Simulation summary

compound & symmetry & case & method & specific surface energy [J/m^2] \\
\hline
PaTh$_2$P$_4$ & I$\bar{4}$2d & (213) slab & r2SCAN & 1.25 \\